Calculated properties

Q: What does MACE-MPA-0 (machine-learned potential) give for CsKNa2Te2 in P-3m1 (remark: without LO-TO splitting)?
A: The highest-frequency Γ mode without LO–TO splitting is 163 cm⁻¹.

Q: What does PET-OMAD-S (machine-learned potential) give for HfPd$_4$Al$_3$ in R$\bar{3}$m, no. 166 (remark: without LO-TO splitting)?
A: The highest-frequency Γ mode without LO–TO splitting is 318 cm⁻¹.

Task: estimate the SevenNet-0+D3(BJ) (machine-learned potential) result for Hf$_2$ZrSn$_2$S$_{10}$ in Cm, no. 8 (remark: without LO-TO splitting).
Answer: highest-frequency Γ mode without LO–TO splitting 324 cm⁻¹

Q: What does DFT-PBEsol give for TiNi$_2$Si$_2$ in P4/nmm, no. 129 (remark: without LO-TO splitting)?
A: The highest-frequency Γ mode without LO–TO splitting is 480 cm⁻¹.

Q: What does DFT-PBEsol give for BaRu2O6 in Pbam (remark: without LO-TO splitting)?
A: The highest-frequency Γ mode without LO–TO splitting is 676 cm⁻¹.

Task: estimate the BLYP result for Pb$_4$AsI$_5$ in C2/m, no. 12 (remark: without LO-TO splitting).
Answer: highest-frequency Γ mode without LO–TO splitting 139 cm⁻¹

Task: estimate the PET-OMat-S (machine-learned potential) result for Ge$_4$S$_2$SeTe in R3m, no. 160 (remark: without LO-TO splitting).
Answer: highest-frequency Γ mode without LO–TO splitting 251 cm⁻¹

Q: What does MACE-MPA-0 (machine-learned potential) give for BaPt2Ga2 in P4/nmm (remark: without LO-TO splitting)?
A: The highest-frequency Γ mode without LO–TO splitting is 172 cm⁻¹.

Q: What does DFT-PBEsol give for Co$_2$ZnAl$_3$ in P4/mmm, no. 123 (remark: without LO-TO splitting)?
A: The highest-frequency Γ mode without LO–TO splitting is 389 cm⁻¹.

Task: estimate the MACE-MPA-0 (machine-learned potential) result for MnPtGe in P$\bar{6}$m2, no. 187 (remark: without LO-TO splitting).
Answer: highest-frequency Γ mode without LO–TO splitting 226 cm⁻¹

Q: What does DFT-PBEsol give for Ta$_4$GeSi in P4/mcc, no. 124 (remark: without LO-TO splitting)?
A: The highest-frequency Γ mode without LO–TO splitting is 431 cm⁻¹.

Task: estimate the PET-OMAD-S (machine-learned potential) result for Ba$_4$CaAg in P4/mmm, no. 123 (remark: without LO-TO splitting).
Answer: highest-frequency Γ mode without LO–TO splitting 117 cm⁻¹

Task: estimate the DFT-r2SCAN result for In$_4$GaP$_4$Sb in Imm2, no. 44 (remark: without LO-TO splitting).
Answer: highest-frequency Γ mode without LO–TO splitting 333 cm⁻¹

Task: estimate the PET-OMat-S (machine-learned potential) result for LaScNi$_2$Si$_2$ in P$\bar{3}$m1, no. 164 (remark: without LO-TO splitting).
Answer: highest-frequency Γ mode without LO–TO splitting 330 cm⁻¹

Q: What does DFT-PBEsol give for Pb5S2SeTe2 in C2/m (remark: without LO-TO splitting)?
A: The highest-frequency Γ mode without LO–TO splitting is 182 cm⁻¹.

Q: What does PET-MAD-S 1.6 (machine-learned potential) give for ScPt$_2$Zn$_2$Ga$_2$ in R$\bar{3}$m, no. 166 (remark: without LO-TO splitting)?
A: The highest-frequency Γ mode without LO–TO splitting is 262 cm⁻¹.

Q: What does PET-OMat-S (machine-learned potential) give for wurtz-stannite Ag$_2$ZnSiS$_4$ (remark: without LO-TO splitting)?
A: The highest-frequency Γ mode without LO–TO splitting is 505 cm⁻¹.

Task: estimate the MEAM (force field) result for Mn$_5$Fe$_2$ in C2/c, no. 15 (remark: without LO-TO splitting).
Answer: highest-frequency Γ mode without LO–TO splitting 239 cm⁻¹

Q: What does rVV10 give for SrMgBiI in R-3m (remark: without LO-TO splitting)?
A: The highest-frequency Γ mode without LO–TO splitting is 230 cm⁻¹.

Task: estimate the MACE-MPA-0 (machine-learned potential) result for CaAg$_2$GaS$_4$ in I$\bar{4}$2m, no. 121 (remark: without LO-TO splitting).
Answer: highest-frequency Γ mode without LO–TO splitting 316 cm⁻¹

Task: estimate the rVV10 result for TaSn$_2$PtSe$_8$ in Pm, no. 6 (remark: without LO-TO splitting).
Answer: highest-frequency Γ mode without LO–TO splitting 214 cm⁻¹

Q: What does DFT-PBEsol give for Sc$_2$Zn$_2$Sn in P4/mbm, no. 127 (remark: without LO-TO splitting)?
A: The highest-frequency Γ mode without LO–TO splitting is 261 cm⁻¹.

Task: estimate the PET-OMAD-S (machine-learned potential) result for Al$_5$P$_2$As$_2$Sb in Cm, no. 8 (remark: without LO-TO splitting).
Answer: highest-frequency Γ mode without LO–TO splitting 419 cm⁻¹

Task: estimate the MEAM (force field) result for Pt$_8$Al in I4/mmm, no. 139 (remark: without LO-TO splitting).
Answer: highest-frequency Γ mode without LO–TO splitting 310 cm⁻¹